Rb4GaBr7 (space group C2) / r²SCAN+rVV10 / hole mass (at 2° from a): 8.7 m_e / hole mass (along b): 36 m_e
rhombohedral FrNiAsO4 (space group R-3) / r²SCAN+U / electron mass (in the ab plane): 0.37 m_e / electron mass (along c): 0.41 m_e